Calculated properties

ZrPbGeSiO8 (I-4) was studied in PBEsol, where its formation energy referenced to the I-4 phases of Zr2GeSiO8 and Pb2GeSiO8 equals -5.490 meV atom⁻¹.